At the r2SCAN+rVV10 level, P on the O site in rutile germanium dioxide (space group P42/mnm, no. 136) (1 in 16) shows a total magnetization of the cell of 1 μ_B and a largest local magnetic moment (spin contribution) of 0.433 μ_B.
At the DFT-PBE level, a neutral missing Ga atom (site 3 of 3) in ordered Ga0.5Al0.5N (space group P3m1, no. 156) (48-atom cell) (remark: doubtful) shows a total magnetization of the cell of 1 μ_B.
At the DFT-PBEsol level, Al substituting for Ge in Sn2GeSiO8 (space group P2) (1 in 4) shows a total magnetization of the cell of 0.998 μ_B and a largest local magnetic moment (spin contribution) of 0.091 μ_B.
According to PBE+D3(BJ), N on the O site (site 1 of 6) in Mg3Al2O6 (space group R3m, no. 160) (16.7% N) has a total magnetization of the cell of 1 μ_B and a largest local magnetic moment (spin contribution) of 1.010 μ_B.
At the r2SCAN+D3(BJ) level, a neutral missing Br atom in beryllium bromide (space group Ibam, no. 72) (30-atom cell) shows a total magnetization of the cell of 1 μ_B and a largest local magnetic moment (spin contribution) of 0.143 μ_B.
At the DFT-PBE level, P on the O site (site 2 of 3) in NaH2AlCO5 (space group Imma, no. 74) (1 in 20) shows a total magnetization of the cell of 1 μ_B and a largest local magnetic moment (spin contribution) of 0.692 μ_B.
At the DFT-PBE level, neutral Te on the Ga site (site 2 of 3) in a sheet of gallium telluride (36-atom cell) shows a total magnetization of the cell of 1 μ_B and a largest local magnetic moment (spin contribution) of 0.373 μ_B.
According to PBE+D3(BJ), Si on the Ga site in ordered In0.75Ga0.25Se (space group P3m1, no. 156) (1 in 4) (remark: doubtful) has a total magnetization of the cell of 0.333 μ_B and a largest local magnetic moment (spin contribution) of 0.032 μ_B.